N on O's site in amorphous InGaZnO4 of low density (5.53 g/cm³), at an O site originally bonded to Ga at 1.87 Å, In at 2.11 Å, In at 2.24 Å, In at 2.42 Å
functional: HSE06 (relaxed in HSE06)
remark: a learned potential made the glass; not checked against measurements, and a related check on crystals missed; one site in one model; includes a lasting rearrangement of the glass
transition level below conduction band (+1/0): 0.19 eV
transition level above valence band (+1/-1): 1.85 eV
transition level above valence band (+1/0): 2.30 eV

peroxide state of self-trapped holes (charge +2) in amorphous In-Ga oxide with cation ratio In:Ga = 1:2, mean over sites at the top of the valence band
functional: HSE06
remark: a learned potential made the glass; not checked against measurements, and a related check on crystals missed
transition level below conduction band (+2/0): 1.77 eV
transition level above valence band (+2/0): 1.15 eV

interstitial O in amorphous In-Ga-Zn oxide (In:Ga:Zn = 2:1:1), at a site where it rests at charge 0 as a peroxide ion, with O bonded to In at 2.25 Å, In at 2.30 Å, In at 2.63 Å, and O bonded to In at 2.18 Å, In at 2.29 Å, In at 2.30 Å
functional: DD-PBE0
remark: a learned potential made the glass; not checked against measurements, and a related check on crystals missed; a single hole may be bound too weakly; one site in one model; includes a lasting rearrangement of the glass
transition level below conduction band (0/-1): 0.78 eV
transition level below conduction band (-1/-2): 2.02 eV
transition level above valence band (0/-1): 2.33 eV
transition level above valence band (-1/-2): 1.08 eV

molecular O₂ at an interstitial site in a-In-Ga-O (In:Ga atomic ratio 3:1), at a site beside a void where it rests at charge 0 as a triplet O2 molecule, with O bonded to no metal, and O bonded to no metal
functional: HISS
remark: a learned potential made the glass; not checked against measurements, and a related check on crystals missed; one site in one model
transition level below conduction band (0/-2): 0.74 eV
transition level below conduction band (0/-1): 0.56 eV
transition level below conduction band (-1/-2): 0.93 eV

O interstitial in amorphous In-Zn-O (In:Zn = 1:3), at a site where it rests at charge 0 as a peroxide ion, with O bonded to Zn at 1.95 Å, In at 2.21 Å, and O bonded to Zn at 1.95 Å, Zn at 2.06 Å
functional: r2SCAN
remark: a learned potential made the glass; not checked against measurements, and a related check on crystals missed; a single hole may be bound too weakly; one site in one model; includes a lasting rearrangement of the glass
transition level below conduction band (0/-1): -0.26 eV
transition level below conduction band (-1/-2): 0.54 eV
transition level above valence band (0/-1): 1.21 eV
transition level above valence band (-1/-2): 0.41 eV

N-site Y substitutional in a freestanding hexagonal BN sheet
functional: r2SCAN+rVV10 + spin-orbit coupling
remark: the conduction band edge is a weakly bound state; such values missed their lab check
transition level below conduction band (+2/+1): 6.19 eV